Computed values

* MnCoF6 in R-3: PBEsol ΔEf -2.12 eV per atom
* ZrCuGa in P63/mmc, no. 194: HSE06 ΔEf -0.48 eV per atom